Computed values

Task: estimate the ωB97M-V//ωB97X-D3(BJ) result for the gas-phase ion-pair formation e⁻ + Si(OH)(OtBu) → Si(OH)⁺ + OtBu⁻ + e⁻ (remark: not checked against measurements).
Answer: thermochemical threshold energy at 0 K 9.54 eV